compound & system & method & remark & binding energy to a neighboring Mo vacancy (positive = attractive) [eV] \\
\hline
Sn_Mo in a-MoN & avg. over sites & DFT-r2SCAN & not checked against measurements; a learned potential made the glass; sites were chosen for an easy hop of the host's atom & 0.86 \\